First-principles data

crystal, space group, system, method, result
KNa2BO3, Pmmn, at 300 K, r2SCAN meta-GGA, median phonon mean free path for heat conduction 7.3 nm; median heat-carrier speed 2.8 km/s; median lifetime of the phonons responsible for heat conduction 2.3 ps
Ca₃SbP, Pmmn, absolute temperature 300 K, r2SCAN+rVV10, phonon frequency at which cumulative κ_lat reaches 50% of the total 65 cm-1; phonon frequency at which cumulative κ_lat reaches 90% of the total 199 cm-1
La2Si2O7, P1, -, r2SCAN meta-GGA, one-dimensional rms displacement of La atoms at 298 K 0.074 Å; one-dimensional rms displacement of Si atoms at 298 K 0.066 Å; one-dimensional rms displacement of O atoms at 298 K 0.089 Å
BaY₆Si₃B₆O₂₄F₂, P3m1, absolute temperature 600 K, r2SCAN meta-GGA, phonon frequency at which cumulative κ_lat reaches 50% of the total 57 cm-1; phonon frequency at which cumulative κ_lat reaches 90% of the total 197 cm-1